First-principles data

Within HSE06 (partly with r²SCAN force constants) + T-matrix and Boltzmann transport, the point defect S_Ge in germanium ([defect] = 1×10²⁰ cm⁻³, q = +2, ignoring scattering from mobile carriers) (remark: the same calculation in r2SCAN missed its lab check on dopants that give free carriers; from a small supercell, whose images affect the defect strongly) is found to have a phononic thermal conductivity kph at 200 K of 73.4 W/mK, a phononic thermal conductivity kph at 400 K of 38.8 W/mK and a phononic thermal conductivity kph at 600 K of 26.4 W/mK.
Within DFT (r2SCAN), interstitial H in amorphous In-Si-Zn oxide (In:Si:Zn = 3:1:2) (mean over samples) (remark: a learned potential made the glass; the activation energy is too high, to judge by measurements on In-Ga-Zn oxides) is found to have a long-range diffusion barrier relative to the most stable site, q = +1 of 1.24 eV.
Si_Hf–Si_Hf in zircon-type hafnium silicate (charge +3, spin 3/2, about C1 symmetry, nucleus: Hf with 8 O at 2.04 to 2.33 Å, 4.05 Å from the atom with the most spin) was studied in r²SCAN on HSE06 geometries, where its ∫(ρ↑ − ρ↓) dV over the atom's Voronoi cell equals -0.020 electrons.
A Ga atom (bonded to 4 O; 2.61 Å from the defect) at interstitial H (charge +1; as a hydroxyl; nearest metals Zn at 2.3 Å, Ga at 2.6 Å, In at 2.6 Å, In at 2.7 Å and Ga at 2.9 Å) in amorphous In-Ga-Zn oxide (In:Ga:Zn = 2:3:1) was studied in DFT (r2SCAN) (remark: not checked against measurements; a learned potential made the glass; without the cell's charged background, about 0.2 eV higher per unit of positive charge; with the core hole its sign may differ), where its initial-state Ga 1s core-level binding energy shift relative to the Ga average in the defect-free film equals 0.39 eV and its Ga 1s binding energy shift without final-state effects, relative to the same atom in the absence of the defect equals 0.16 eV.
A C atom (bonded to 2 H, C and Zn, and to Hf of the surface) of intact adsorbed ZnEt2 on bare monoclinic HfO2(001) (coverage 0.95 per nm²) was studied in PBEsol ΔSCF on r²SCAN+rVV10 geometries (remark: not checked against measurements; the surface is metastable, as it has a lower form), where its core-level binding-energy shift of C 1s with respect to C bonded to 2 H, C and Zn in ZnEt2 vapor equals -0.13 eV.
the aqueous conversion of [Ti(C2O4)2(H2O)3] (pentagonal bipyramidal, singlet, ligand bound by 4 carboxyl O) to [Ti(C2O4)2(H2O)2] (octahedral, singlet, ligand bound by 4 carboxyl O) (balanced by liquid water; ligand, in any protonation state: oxalate) was studied in r²SCAN-D4/SMD//B3LYP-D4 with no outer waters (remark: not checked against measurements), where its ΔG°(25 °C) equals -7.4 kJ/mol.
SiH3 adsorbed on (112)-oriented, Si-terminated tetragonal MoSi2 after prior adsorption of 9.7 F atoms/nm² (in-plane cell area 1.24 nm²) was studied in rev-vdW-DF2 (remark: this method missed its lab check on clean surfaces; the surface itself rearranges; may include a further rebuilding of the surface), where its E_f (vs. SiH4(g), H2(g)) equals -0.11 eV and its E_ads − E_ads(clean surface), positive if weaker equals 0.67 eV.
the gas-phase protolysis GaF3 + CH3SH → Ga(CH3S)F2 + HF was studied in ωB97M-V//ωB97X-D3(BJ) (remark: this method missed its lab check on activation energies; the saddle lies below the separated products), where its Δ‡H at 298 K (singlet PES, referenced to separated reactants) equals -42.9 kJ/mol.